Calculated properties

When the recoil ejection of Mo from the surface of bare Mo(211) (kick along the outward normal to the Mo atom, which has 8 Mo-Mo bonds to the surface and is outermost, 0.97 nm² cell at 0 K, one trajectory after a recoil of 7.444 eV) is calculated with r2SCAN molecular dynamics, the atomic-sphere-projected spin magnetic moment of the molybdenum at 160.73 fs into the trajectory is 4.51 μB and the atomic-sphere-projected spin magnetic moment of the molybdenum at 208.73 fs into the trajectory is 4.55 μB.